Task: estimate the HSE06 + SOC result for Al0.5In0.5P/Al0.625Ga0.375P0.75Sb0.25 on a (001) GaAs substrate.
Answer: conduction band offset Ec(Al0.625Ga0.375P0.75Sb0.25) − Ec(In0.5Al0.5P) -0.043 eV, valence band offset Ev(In0.5Al0.5P) − Ev(Al0.625Ga0.375P0.75Sb0.25) -0.633 eV, calculated band gap of Al0.5In0.5P 2.199 eV and calculated band gap of Al0.625Ga0.375P0.75Sb0.25 1.523 eV

Task: estimate the r²SCAN with HSE06 band edges result for CoSn2/β-Ga2O3 (100) (remark: this method failed its lab check).
Answer: φBn 0.88 eV and φBp 3.30 eV

Task: estimate the r²SCAN+rVV10 result for a film of ZrH2 (101) (I4/mmm) on KMgF3 (100) (Pm-3m) (remark: this method failed a lab check: work of separation).
Answer: work of separation (WoS) 0.62 J/m2

Q: What does r²SCAN+rVV10 give for R-3 ZnGeO3(0001) on P42/nmc ZrO2(001)?
A: The work of separation (WoS) is 0.72 J/m2, the closest atomic contact across the interface is 1.98 Å and the potential step due to the interface dipole is -0.02 eV.

Task: estimate the r2SCAN result for Ti5Si3 on Si(110), with segregated Sb.
Answer: interface energy per unit area 0.68 J/m2

Task: estimate the r²SCAN+rVV10 with HSE06 band edges result for the AlGaAs2 (100) (P-4m2) [zincblende (110)]/CaMg2Sb2 (0001) (P-3m1) interface.
Answer: valence band offset Ev(AlGaAs2) − Ev(CaMg2Sb2) -0.49 eV and conduction band offset Ec(AlGaAs2) − Ec(CaMg2Sb2) 0.09 eV

Task: estimate the r2SCAN result for a largely disordered Zr3Ir gate electrode on Al2O3, with 7 O/nm² at the interface (remark: a learned potential made the glass).
Answer: work function of the metal surface exposed by separating the interface 3.888 eV

Task: estimate the r2SCAN result for substitutional In on the Si site at the ZrSi2(010)/Si(001) interface (1.69×10¹⁴ per cm²) (remark: an idealized interface; this method failed its lab check).
Answer: dopant-induced shift of the electron Schottky barrier 0.06 eV

Q: What does r²SCAN+rVV10 give for a film of FeCo (110) (Pm-3m) on AlInAs2 (100) (P-4m2) [zincblende (110)]?
A: The closest atomic contact across the interface is 2.36 Å and the potential step due to the interface dipole is 0.57 eV.

Task: estimate the HSE06 + SOC result for GaAs/Al0.1875Ga0.8125As on Al0.3125Ga0.6875As(001).
Answer: conduction band offset Ec(Al0.1875Ga0.8125As) − Ec(GaAs) 0.119 eV, valence band offset Ev(GaAs) − Ev(Al0.1875Ga0.8125As) 0.115 eV, calculated band gap of GaAs 1.293 eV and calculated band gap of Al0.1875Ga0.8125As 1.526 eV

Q: What does HSE06 + SOC give for Ge0.53125Si0.46875/Ge0.75Si0.25 on a (110) Si0.5Ge0.5 substrate?
A: The conduction band offset Ec(Si0.25Ge0.75) − Ec(Si0.46875Ge0.53125) is 0.083 eV, the valence band offset Ev(Si0.46875Ge0.53125) − Ev(Si0.25Ge0.75) is -0.239 eV, the calculated band gap of Ge0.53125Si0.46875 is 0.970 eV and the calculated band gap of Ge0.75Si0.25 is 0.815 eV.

Q: What does r2SCAN give for Sr/ZnSe (001)?
A: The interface energy per unit area is -4.46 J/m2.

Q: What does r²SCAN+rVV10 with HSE06 band edges give for the Si (110) (Fd-3m)/MoO3 (100) (Pnma) interface?
A: The valence band offset Ev(Si) − Ev(MoO3) is 2.33 eV and the conduction band offset Ec(Si) − Ec(MoO3) is 0.24 eV.

Task: estimate the r²SCAN with HSE06 band edges result for Ho/GaN (000-1) (remark: this method failed its lab check; 4f levels left out).
Answer: φBn 0.16 eV and φBp 2.99 eV

Q: What does r2SCAN give for Rh3Te2/β-Ga2O3 (100)?
A: The interface energy per unit area is 0.90 J/m2.

Task: estimate the r2SCAN result for Ta2B on c-BN(001).
Answer: interface energy per unit area 3.41 J/m2

Q: What does r²SCAN+rVV10 with HSE06 band edges give for the ZnTe (100) (F-43m)/InGaAs2 (001) (P-4m2) [zincblende (100)] interface, coincidence cell 4 (remark: not checked against measurements)?
A: The valence band offset Ev(ZnTe) − Ev(InGaAs2) is 0.02 eV and the conduction band offset Ec(ZnTe) − Ec(InGaAs2) is 1.50 eV.

Q: What does r²SCAN+rVV10 give for R-3m CuRhO2(01-12) on I-43m Ca4Al6O13(100)?
A: The work of separation (WoS) is 1.08 J/m2, the closest atomic contact across the interface is 1.80 Å and the potential step due to the interface dipole is 1.51 eV.

Task: estimate the r²SCAN+rVV10 result for a film of Zr3O (0001) (R-3c) on Bi2MoO6 (120) (Pca2_1) (remark: this method failed a lab check: work of separation).
Answer: work of separation (WoS) 4.26 J/m2

Task: estimate the r²SCAN+rVV10 with HSE06 band edges result for Pmn21 Cu2CdGeS4(110) on I-42d AgAlSe2(103).
Answer: valence band offset Ev(Cu2CdGeS4) − Ev(AgAlSe2) 0.72 eV and conduction band offset Ec(Cu2CdGeS4) − Ec(AgAlSe2) 0.10 eV

Task: estimate the r2SCAN result for Pd in the Cu matrix.
Answer: concentration derivative of the stacking fault energy 0.920 mJ/m² per at.%, stacking fault energy at zero solute concentration 51.074 mJ/m² and volume change per solute atom 4.031 Å^3

Q: What does r²SCAN+rVV10 with HSE06 band edges give for PrH2 (111) (Fm-3m) on Ag3AsS3 (11-20) (R3c) (remark: this method failed a lab check: a barrier's change between two metals on one substrate; 4f levels left out)?
A: The φBn is 0.79 eV and the φBp is 0.98 eV.

Q: What does r2SCAN give for a Ni3Ti gate electrode on Al2O3 (remark: a learned potential made the glass; this method failed a lab check: effective work function on HfO₂)?
A: The gate electrode EWF is 4.170 eV.

Task: estimate the r2SCAN result for LaSi on ZnO(0001).
Answer: interface energy per unit area -3.90 J/m2

Q: What does a dielectric-dependent hybrid + SOC give for LaAlO3/Sr0.5Ba0.5GeO3 on a (001) LaAlO3 substrate (remark: this method failed a lab check: barrier for electrons)?
A: The conduction band offset Ec(Ba0.5Sr0.5GeO3) − Ec(LaAlO3) is -3.679 eV.

Q: What does r²SCAN+rVV10 give for a film of IrO2 (110) (P4_2/mnm) on ZnSb (001) (Pbca)?
A: The closest atomic contact across the interface is 1.90 Å and the potential step due to the interface dipole is 1.32 eV.

Q: What does r2SCAN give for Y3Si5/InAlAs2 (001)?
A: The interface energy per unit area is 0.24 J/m2.

Task: estimate the r2SCAN result for a crystalline Ti3Ir gate electrode on ZrO2, with 2 O/nm² at the interface (remark: a learned potential made the glass).
Answer: work function of the metal surface exposed by separating the interface 4.132 eV and work per unit area to separate the interface without relaxation 4.935 J/m2

Task: estimate the r²SCAN+rVV10 with HSE06 band edges result for HfSe2 monolayer in contact with Ti2CCl2 (remark: this method failed a lab check: a barrier's change between two contacts, against spectra).
Answer: φBn 0.245 eV and φBp 0.891 eV

Task: estimate the r²SCAN+rVV10 result for Pbcn MgTe2O5(001) on R-3m CaCN2(01-12).
Answer: work of separation (WoS) 0.26 J/m2, closest atomic contact across the interface 2.62 Å and potential step due to the interface dipole -0.11 eV

Q: What does r²SCAN with HSE06 band edges give for a crystalline NbRu gate electrode on ZrO2, with 4.5 O/nm² at the interface (remark: a learned potential made the glass; doubtful)?
A: The φBp is 3.646 eV.

Q: What does r²SCAN+rVV10 give for Pm-3m HoTl(100) on P63/m Si3N4(10-10)?
A: The closest atomic contact across the interface is 2.18 Å and the potential step due to the interface dipole is -1.30 eV.